Task: estimate the DFT-HSE06 result for Cr incorporated on the Hf sublattice in monoclinic hafnium oxide (P21/c) (charge 0, spin 1, about C1 symmetry, nucleus: Hf with 7 O at 2.05 to 2.26 Å, 3.28 Å from the atom with the most spin) (remark: hardly checked against measurements for such a metal; the isotropic part lacks core polarization).
Answer: principal ¹⁷⁷Hf hyperfine value (smallest in size) 5.94 MHz, principal ¹⁷⁷Hf hyperfine value (middle in size) 6.40 MHz and principal ¹⁷⁷Hf hyperfine value (largest in size) 7.33 MHz